Simulation summary

According to TASK, WFe2Ni (P4/mmm, No. 123) (at 2.5 GPa) (remark: doubtful) has a calculated energy gap of 0.0 eV. According to DFT-r2SCAN, MgSb2C2 (P-3m1, No. 164) has an atomic volume of 18 Å³ per atom. At the DFT-r2SCAN level, LaScPt2 (Amm2, No. 38) (on the lattice of LaYPt2) shows a mean NN distance of 2.930 Å and an average distance from the Sc site to its 7 nearest neighbors of 3.023 Å. At the DFT-PBEsol level, InAl2As2Bi (Pm, No. 6) shows an incompressibility of 54 GPa. At the DFT-r2SCAN level, NaLiH4O2BrI (Pm, No. 6) (remark: doubtful: the cell and its end members may not have kept one structure) shows an enthalpy of mixing ΔH_mix from the Pmm2 end members Li2H4O2BrI and Na2H4O2BrI of -1.021 meV per atom. According to rVV10, ZnSbP (P3m1) (remark: without LO-TO splitting) has a highest phonon wavenumber at q = 0 (without LO–TO splitting) of 179 cm-1. At the DFT (LDA) level, PbZnSSe (P63mc, No. 186) (at 1 GPa) shows a lowest optical-branch frequency at the BZ center (negative for an imaginary mode) of 20.33 cm-1. According to DFT-PBEsol, CsCu3Se2 (P-3m1, No. 164) has an incompressibility of 19 GPa. According to PBEsol+DMFT, SrRuP (P4/nmm, No. 129) has a maximum PM-phase persistent d-shell moment of 0.040 μ_B, a largest instantaneous d-electron local moment of 1.418 μ_B and a m*/m_band of 1.052. At the revTPSS level, TaRhP (P-62m, No. 189) shows a formation energy per atom of -0.8 eV per atom. According to DFT-HSE06, CrLi8 (I4/mmm, No. 139) has a magnetic moment of 0.6 μB per atom. According to DFT-PBEsol, Cd6SeS3Te2 (C2, No. 5) has a calculated energy gap of 0.5 eV. At the DFT-PBEsol level, MgTiRu2 (P4/mmm, No. 123) (remark: without LO-TO splitting) shows a highest phonon wavenumber at q = 0 (without LO–TO splitting) of 327 cm-1. According to DFT-PBEsol, YPtAl (P-62m, No. 189) (remark: doubtful) has a lattice parameter along the a axis of 6.992 Å and a lattice parameter c of 4.086 Å. At the rev-vdW-DF2 level, tin carbide (P42/mnm, No. 136) (-0.5% uniaxial strain along [001]) shows an E_strained − E_unstrained of 0.335 meV per atom and a σ (uniaxial, tension positive) of -1.178 GPa. At the MACE-MPA-0 (machine-learned potential) level, HfFe4Pd (F-43m, No. 216) (+6.75% shear strain between [110] and [001]) (remark: without LO-TO splitting) shows a highest phonon wavenumber at q = 0 (without LO–TO splitting) of 261 cm-1. According to DFT-r2SCAN, NbWRuC (P-6m2) has an atomic volume of 13 Å³ per atom. According to DFT-HSE06, MgTaCu2 (Fm-3m) has a calculated energy gap of 0.0 eV. According to optB88-vdW, Ta2NbN3 (Amm2, No. 38) has a calculated energy gap of 0.0 eV. According to DFT-HSE06, CsLiTeCl6 (P312, No. 149) (at 4 GPa) has a calculated energy gap of 3.2 eV. According to DFT-PBEsol, LiYTe2 (P-3m1, No. 164) has an incompressibility of 35 GPa. At the rev-vdW-DF2 level, niobium monosulfide (P-6m2, No. 187) (+2% biaxial strain in the (10-10) plane, other dimensions held) shows a lowest optical-branch frequency at the BZ center (negative for an imaginary mode) of 326.7 cm-1. According to HSE06+BSE, HfSnO4 (Pmmm, No. 47) has a real part of the complex refractive index at 589 nm with excitonic effects of 2.064. According to DFT-HSE06, Ba2La2O5 (C2/m, No. 12) (on the lattice of Ba2Y2O5) has a calculated energy gap of 4.0 eV. At the DFT-PBEsol level, CuInBr4 (I-4, No. 82) shows an average electron effective mass of 0.34 m0. At the r2SCAN+SOC level, AgTaCu2 (P-6m2, No. 187) shows a formation energy per atom of 0.2 eV per atom. At the r2SCAN+rVV10 level, TlInF2 (Imma, No. 74) (remark: doubtful) shows an orientationally averaged effective hole mass (harmonic average) of 0.996 m0. According to DFT-r2SCAN, Hg6S2Te3Se (P1, No. 1) has an atomic volume of 31 Å³ per atom. According to DFT-PBEsol, Sc2FeCuCo4C2 (I4/mmm, No. 139) (at 4 GPa) (remark: without LO-TO splitting) has a highest phonon wavenumber at q = 0 (without LO–TO splitting) of 742 cm-1. According to r2SCAN+SOC, TiRu2AgAl2 (Cmmm, No. 65) has a calculated energy gap of 0.0 eV. At the HSE06+D3 level, Mg2Al2S3Te2 (P-3m1) (at 3 GPa) shows a relative volume change of -6.994 %. At the PET-OMat-S (machine-learned potential) level, Al2Se2Te (I41md, No. 109) (at 2 GPa) shows a lattice thermal conductivity at 300 K, averaged over x, y and z of 2.527 W/m-K, a 300 K lattice thermal conductivity (LTC) transverse to the c axis of 2.425 W/m-K, a c-axis component of the lattice thermal conductivity tensor at 300 K of 2.730 W/m-K and a direction-averaged lattice contribution to the thermal conductivity at 300 K with every element isotopically pure of 2.571 W/m-K.